| Formula | Symmetry | Case | Theory | Result |
|---|---|---|---|---|
| PbSi₃ | C2/m | - | PBEsol | average volume per atom 24 Å³ per atom |
| Be₂Mg₃Se₅ | R3m | - | PBEsol | electron effective mass m* 0.20 m0 |
| Hg6ZnS2Se5 | R3m | - | PBE0 | average volume per atom 27 Å³ per atom |
| 3R-InSe | - | under 6 GPa | r²SCAN+D3(BJ) | dilatation ΔV/V -12.95 % |
| Y₂SSeH₂ | P-3m1 | - | vdW-DF3-opt2 | formation enthalpy -1.6 eV per atom |
| NaLiSe | P4/nmm | - | PBEsol | bulk modulus B0 32 GPa |
| hexagonal CdTe | - | +0.5% axial strain in the [0001] direction | LDA | min. optical phonon freq. at Γ (imag. as negative) 27.14 cm^-1 |
| YbAg₂Si₂ | Fmmm | - | HSE06 | average volume per atom 19 Å³ per atom |